First-principles data

Q: What does DFT (r2SCAN) give for CuSc$_{2}$Si$_{2}$ (space group C2/m)?
A: The ΔH$_{f}$ is -0.74 eV per atom.

Task: estimate the DFT (r2SCAN) result for interstitial C in Pd7B3 (space group P63mc).
Answer: E$_{bind}$ (single C interstitial) -2.56 eV, volume change on inserting one C atom 10.2 Å3 and change in total magnetization of the cell upon insertion of one C atom 0.00 Bohr magnetons

Q: What does derived from HSE06, and from the study of doping limits (r2SCAN+rVV10, against HSE06's band edges) give for HgCdTe2 (space group P-4m2)?
A: The doping-limit window width is 1.23 eV.

Q: What does DFT (LDA) give for Zn$_{5}$TeSe$_{4}$ (space group I$\bar{4}$)?
A: The bulk modulus B is 68 GPa.

Task: estimate the DFT-PBEsol result for YRhO3 (space group Pnma).
Answer: bulk modulus B 206 GPa

Task: estimate the DFT (r2SCAN) result for the (11-2) surface of Mg3AuGa3 (space group C2/m).
Answer: surface energy γ 0.81 J m⁻²

Task: estimate the DFT (r2SCAN) result for Zn$_{9}$Cu$_{2}$Ac (210) (space group I4$_{1}$/amd).
Answer: work function Φ 3.74 eV

Task: estimate the DFT (r2SCAN) result for YP5 (space group P21/m).
Answer: bulk modulus B 70 GPa